DFT results

interface of InP with Hg0.3125Cd0.6875S0.9375Se0.0625, pseudomorphic on InP(110) / HSE06+SOC / valence-band edge of InP above that of Hg0.3125Cd0.6875S0.9375Se0.0625: 0.587 eV / calculated band gap Eg of InP: 1.38 eV / calculated band gap Eg of Hg0.3125Cd0.6875S0.9375Se0.0625: 1.44 eV
KNb0.75Sb0.25O3/BaTiO3 on BaTiO3(001) / a dielectric-dependent hybrid+SOC / valence-band edge of KNb0.75Sb0.25O3 above that of BaTiO3: -0.357 eV / calculated band gap Eg of KNb0.75Sb0.25O3: 3.18 eV / calculated band gap Eg of BaTiO3: 3.19 eV
interface of AlN with Al0.9375In0.0625N, pseudomorphic on Al0.375Ga0.625N(0001) / HSE06+SOC (remark: this method failed a lab check: barrier for holes) / valence-band edge of AlN above that of Al0.9375In0.0625N: 0.0367 eV
interface of Ca0.5Sr0.5ZrO3 with PbTiO3, pseudomorphic on KTaO3(001) / a dielectric-dependent hybrid+SOC / valence-band edge of Ca0.5Sr0.5ZrO3 above that of PbTiO3: -1.62 eV / calculated band gap Eg of Ca0.5Sr0.5ZrO3: 5.98 eV / calculated band gap Eg of PbTiO3: 2.37 eV
interface of β-AlGa0.5In0.5O3 with β-Ga1.25Al0.75O3, pseudomorphic on β-Al0.5Ga1.5O3(001) / a dielectric-dependent hybrid+SOC (remark: this method failed a lab check: barrier for holes) / valence-band edge of β-AlGa0.5In0.5O3 above that of β-Ga1.25Al0.75O3: 0.193 eV
interface of PbTi0.5Sn0.5O3 with LaY0.5Al0.5O3, pseudomorphic on SrTiO3(001) / a dielectric-dependent hybrid+SOC / valence-band edge of PbTi0.5Sn0.5O3 above that of LaY0.5Al0.5O3: 1.17 eV / calculated band gap Eg of PbTi0.5Sn0.5O3: 3.08 eV / calculated band gap Eg of LaY0.5Al0.5O3: 6.82 eV
interface of LaSc0.25Al0.75O3 with AgSbO3, pseudomorphic on LaSc0.25Al0.75O3(001) / a dielectric-dependent hybrid+SOC / valence-band edge of LaSc0.25Al0.75O3 above that of AgSbO3: -0.696 eV / calculated band gap Eg of LaSc0.25Al0.75O3: 5.93 eV / calculated band gap Eg of AgSbO3: 1.11 eV
interface of LaScO3 with Y0.5Bi0.5Al0.25Sc0.75O3, pseudomorphic on GdScO3(001) / a dielectric-dependent hybrid+SOC / valence-band edge of LaScO3 above that of Y0.5Bi0.5Al0.25Sc0.75O3: -0.972 eV / calculated band gap Eg of LaScO3: 6.21 eV / calculated band gap Eg of Y0.5Bi0.5Al0.25Sc0.75O3: 4.06 eV
interface of GaN with Ga0.75In0.25N, pseudomorphic on GaN(10−10) / HSE06+SOC (remark: this method failed a lab check: barrier for holes) / valence-band edge of GaN above that of Ga0.75In0.25N: -0.204 eV
interface of CaTiO3 with KTaO3, pseudomorphic on SrTiO3(001) / a dielectric-dependent hybrid+SOC / valence-band edge of CaTiO3 above that of KTaO3: 0.247 eV / calculated band gap Eg of CaTiO3: 3.83 eV / calculated band gap Eg of KTaO3: 3.85 eV
AlAs/Si0.125Ge0.78125Sn0.09375 on Ge(110) / HSE06+SOC / valence-band edge of AlAs above that of Si0.125Ge0.78125Sn0.09375: -1.34 eV / calculated band gap Eg of AlAs: 1.97 eV / calculated band gap Eg of Si0.125Ge0.78125Sn0.09375: 0.587 eV
La0.5Bi0.5Sc0.75In0.25O3/BaSn0.25Ti0.75O3 on NdScO3(001) / a dielectric-dependent hybrid+SOC / valence-band edge of La0.5Bi0.5Sc0.75In0.25O3 above that of BaSn0.25Ti0.75O3: 0.881 eV / calculated band gap Eg of La0.5Bi0.5Sc0.75In0.25O3: 3.93 eV / calculated band gap Eg of BaSn0.25Ti0.75O3: 3.49 eV
BaTiO3/LaScO3 on KNbO3(001) / a dielectric-dependent hybrid+SOC / valence-band edge of BaTiO3 above that of LaScO3: 0.209 eV / calculated band gap Eg of BaTiO3: 3.19 eV / calculated band gap Eg of LaScO3: 6.20 eV
interface of β-Ga1.75Al0.25O3 with β-Ga1.25Al0.75O3, pseudomorphic on β-Al0.5In0.25Ga1.25O3(001) / a dielectric-dependent hybrid+SOC (remark: this method failed a lab check: barrier for holes) / valence-band edge of β-Ga1.75Al0.25O3 above that of β-Ga1.25Al0.75O3: 0.0387 eV
interface of GaN with Ga0.9375In0.0625N, pseudomorphic on GaN(10−10) / HSE06+SOC (remark: this method failed a lab check: barrier for holes) / valence-band edge of GaN above that of Ga0.9375In0.0625N: -0.0750 eV
MgS/In0.125Ga0.875As on Ge(110) / HSE06+SOC / valence-band edge of MgS above that of In0.125Ga0.875As: -2.74 eV / calculated band gap Eg of MgS: 4.53 eV / calculated band gap Eg of In0.125Ga0.875As: 1.11 eV